Calculated properties

Formula; System; Functional; Remark; Energy of segregation from the slab's innermost layers (negative when energetically favourable) [eV per La]
unsupported (111) nanosheet comprising 6 cationic layers of orthorhombic Pca21-ZrO2; P ∥ c, 1×2 supercell of area 92 Å², 2 OH⁻/H⁺ adsorbate pairs on the +/− polar faces, 2 La on Zr sites plus 1 V_O, dopants in the first cation layer at the − face; r2SCAN+rVV10; "this method missed its lab check; includes a lasting rearrangement of the host"; -1.593
m-HfO2 (111) slab in vacuum (P21/c, 6 cation layers); bare, 1 La_Hf + 1 H_i per 49 Å² cell, dopants in the second cation layer; one-shot HSE06 on r2SCAN+rVV10 orbitals and geometries; the same calculation in r2SCAN+rVV10 missed its lab check; -1.135
unsupported (001) nanosheet comprising 6 cationic layers of orthorhombic Pca21-Hf0.5Zr0.5O2; polarization along c, alternating Hf and Zr planes, 1×2 surface cell, 2 × (OH⁻ on +P, H⁺ on −P), 2 La on Hf sites and 1 O vacancy per 53 Å² cell, dopants in the surface cation layer on the −P side; PBEsol on r2SCAN+rVV10 geometries; "the same calculation in r2SCAN+rVV10 missed its lab check; includes a rearrangement of a face with the dopants in the middle"; -0.752
substrate-free cubic CeO2 film (Fm-3m fluorite phase, (111) orientation, 6 cation layers); p(1×2), clean surfaces, 2 substitutional La at Ce sites with 1 O vacancy per 102 Å² cell, dopants in the surface cation layer; PBEsol on r2SCAN+rVV10 geometries; the same calculation in r2SCAN+rVV10 missed its lab check; -0.512